When a Zn atom (neighbours O at 1.86, 1.87, 2.13 and 2.16 Å; nearest metal In at 2.87 Å; 2.88 Å from the defect) at an O vacancy holding two H (charge +1; as two H on metals; the missing O was bonded to 1 Ga and 2 Zn; nearest metals Zn at 1.7 Å, Zn at 2.6 Å, Ga at 3.5 Å, Zn at 3.5 Å and Zn at 3.5 Å) in amorphous InGaZnO4 is calculated with HSE06 on r2SCAN geometries (remark: a learned potential made the glass; this form is never the stable one in HSE06), the site-projected s spin magnetisation (PAW sphere) is -0.001 electrons, the p-projected spin density integrated over the atomic PAW sphere is 0.000 electrons and the net spin of d character in the atom's projector augmented-wave sphere is 0.003 electrons.

When SiF4(a) → SiF3(a) + F(a) on the Mo(110) facet is calculated with harmonic transition-state theory on RPBE//rev-vdW-DF2 (remark: the saddle is mainly another motion than the bond's breaking), the base-10 logarithm of the per-site reverse rate constant in s⁻¹ at 300 °C and unit coverages is 4.1 and the log10 of the reactive sticking probability at 300 °C is -8.5.

We ran hybrid DFT (HSE06) on C incorporated on the O sublattice (C_O) in HfO2 (#29) (charge +1, spin 1/2, on the O site with 4 Hf at a mean 2.18 Å, about C1 symmetry, nucleus: O with 3 Hf at 2.04 to 2.15 Å, 2.72 Å from the atom with the most spin) (remark: the electron may be partly the host's own) and found that its p-projected spin magnetization within the atom's PAW sphere is 0.024 electrons.

We ran DFT (r2SCAN) on the recoil ejection of SiCl3 from the surface of H-terminated Si(100)-(2×1) (one H per dimer atom) after addition of 5.1 HCl per nm² (1.18 nm² cell, 0 K, initial velocity along the outward normal given to the whole SiCl3 unit, which is anchored by 1 Si-Si bond and whose Si sits 1.07 Å below the top atom) and found that its length of its Si-Si bond to the surface (before the kick) is 2.34 Å, its mean Si-Cl bond length within the group (before the kick) is 2.04 Å and its net Bader (AIM) charge on the group in the pre-recoil state is -0.34 e.

We ran ωB97M-V/SMD//B3LYP-D4 on the process Sn(OH)3(OSn(OH)3) + H2O → Sn(OH)4 + Sn(OH)4 under aqueous conditions (undissociated species, c = 1 mol/L, pure H2O as implicit solvent only) (remark: checked against only a few measurements) and found that its ΔG_rxn at 25 °C is -12.3 kJ mol⁻¹ and its ΔE_elec of reaction is 21.3 kJ mol⁻¹.

We ran PBEsol (partly with r2SCAN force constants) + T-matrix and Boltzmann transport on B incorporated on the Sn sublattice (B_Sn) in cassiterite (SnO2) (B relaxed into a vacancy–B_i-like complex with q = -1, phonon–electron scattering omitted, directional avg.) (remark: the same calculation in r2SCAN missed its lab check on dopants that give free carriers; the defect's scattering is probably a little low) and found that its lattice thermal conductivity at 300 K for a defect concentration of 1 × 10¹⁷ cm⁻³ is 38.3 W/(m K), its lattice thermal conductivity at 300 K for a defect concentration of 1 × 10¹⁸ cm⁻³ is 38.0 W/(m K), its kL (300 K, defect conc. 1e19 cm⁻³) is 35.1 W/(m K), its κph (T = 300 K, N_def = 1 × 10²⁰ cm⁻³) is 22.8 W/(m K) and its lattice thermal conductivity κL (300 K, 1e21 defects/cm³) is 9.21 W/(m K).

We ran r2SCAN+rVV10 on Co adatom on free-standing monolayer black phosphorus (remark: the same atoms are lower as another defect; such values missed their lab check) and found that its charge-state transition level (+/0) referenced to the VBM is 0.28 eV, its charge-state transition level (+/0) under the CBM is 0.75 eV, its ε(+1/0) − E_vac is -4.92 eV, its charge-state transition level (0/-) referenced to the VBM is 1.34 eV, its charge-state transition level (0/-) under the CBM is -0.31 eV and its ε(0/-1) − E_vac is -3.86 eV.

We ran DFT (r2SCAN) on an O atom (neighbours Ga at 1.80 Å (which has 4 O), Ga at 1.92 Å (5 O), In at 2.11 Å (5 O); 3.92 Å from the defect) at interstitial H (charge -1; as H on metal; nearest metals In at 1.8 Å, Zn at 2.1 Å, In at 2.6 Å, Zn at 2.8 Å and In at 3.0 Å) in amorphous In-Ga-Zn oxide (In:Ga:Zn = 4:1:1) (remark: such values missed their lab check; a learned potential made the glass; usually not the lowest form at this charge; the sign means little, as η is near 1) and found that its nuclear quadrupole coupling constant C_Q of ¹⁷O is 4.83 MHz and its quadrupolar asymmetry is 0.93.